{"compound": "SiH2I adsorbed on Si-terminated NbSi2(10-12) precovered with 3.9 N(CH3)2 per nm²", "system": "1.53 nm² cell", "method": "RPBE//rev-vdW-DF2", "remark": "the same calculation in rev-vdW-DF2 missed its lab check on clean surfaces; the layer rearranges into a higher form than its reference, and a lower one may exist; a bond is so stretched that an adsorbate may be little more than its pieces", "shift in adsorption energy vs. the clean surface (positive if weaker) [eV]": 1.07}
{"compound": "beta-gallia", "system": "Be_Ga–Ca_Ga, charge -1, spin 1/2, on the Ga site with 4 O at a mean 1.84 Å and the Ga site with 6 O at a mean 2.00 Å, about C1 symmetry, nucleus: O with 3 Ga at 1.84 to 1.95 Å, 2.76 Å from the atom with the most spin", "method": "r2SCAN on HSE06 geometries", "remark": "in a test radical the isotropic part was over 25% off the all-electron value", "isotropic ¹⁷O hyperfine constant A_iso [MHz]": -2.72, "anisotropic ¹⁷O hyperfine coupling constant b (A∥ = a + 2b) [MHz]": -3.83}
{"compound": "Ti2AlN", "space_group": "P6_3/mmc", "system": "vanadium hopping between interstitial positions", "method": "r²SCAN", "remark": "not checked against measurements", "barrier to migration parallel to the (001) plane [eV]": 0.37, "upper-bound activation energy for migration in three dimensions [eV]": 5.77, "solution energy at the highest saddle point, relative to bulk V [eV]": 3.40}
{"compound": "amorphous In-Ga-Zn oxide (In:Ga:Zn = 1:3:6)", "system": "O atom (bonded to 3 Ga at 1.86 to 1.89 Å), defect-free, quenched sample 7", "method": "LAK on r2SCAN geometries", "remark": "such values missed their lab check; a learned potential made the glass", "NQCC C_Q for ¹⁷O [MHz]": 5.15}
{"compound": "HCOOH* → HCOO* + H* on Rh(111) at a MeCp precoverage of 1.9 nm⁻²", "system": "simulation cell of 1.57 nm² in the surface plane", "method": "rev-vdW-DF2", "remark": "not checked against measurements", "reaction energy at infinite separation of the adsorbed species [eV]": -0.81}
{"compound": "zinc-blende indium monophosphide", "system": "O_P–Si_In, charge +2, Cs symmetry, local vibrational mode: the 2nd highest of 7 found about its light atoms, an asymmetric P-Si-P stretch", "method": "PBEsol at r2SCAN's lattice", "remark": "the defect has a further local mode, which wasn't calculated", "harmonic vibrational frequency (64-site supercell, single k-point) [cm-1]": 417}
{"compound": "amorphous gallium-zinc oxide (2:1 Ga:Zn)", "system": "O atom (bonded to 3 Ga and 1 Zn; to 3 Ga without the defect; 2.14 Å from the defect) at an O vacancy (charge +2; the missing O was bonded to 2 Ga and 1 Zn; nearest metals Ga at 1.9 Å, Ga at 2.2 Å, Zn at 2.5 Å, Ga at 3.4 Å and Ga at 3.5 Å)", "method": "LAK on r2SCAN geometries", "remark": "such values missed their lab check; a learned potential made the glass", "NQCC C_Q for ¹⁷O [MHz]": 2.29}
{"compound": "slab of Ge(111) whose top-layer atoms are each capped with one H", "system": "etch step (*Ge)3GeH + Br2(g) → (*Ge)3GeBr + HBr(g) (Br2 replacing H), periodic slab with a lateral area of 1.25 nm²", "method": "r2SCAN+rVV10", "d(Ge–Br) of the new bond in the product [Å]": 2.36}